{"formula": "ZnAu2F8", "sg": "#14", "case": "(001)-oriented surface, top layer F, then F and Au", "xc": "DFT-r2SCAN", "surface energy [J/m^2]": 0.40}
{"formula": "Rb2UO2Cl4·2H2O", "sg": "#2", "case": "(010)-oriented surface, top layer Cl, then H", "xc": "DFT-r2SCAN", "surface energy [J/m^2]": 0.12}
{"formula": "Ag2MgSiTe4", "sg": "#121", "case": "(001)-oriented surface, top layer a half layer of Ag, then 2 Te", "xc": "r2SCAN+rVV10", "surface energy [J/m^2]": 0.35}
{"formula": "K2CuNbS4", "sg": "#70", "case": "(011)-oriented surface, top layer K, then S", "xc": "r2SCAN+rVV10", "surface energy [J/m^2]": 0.25}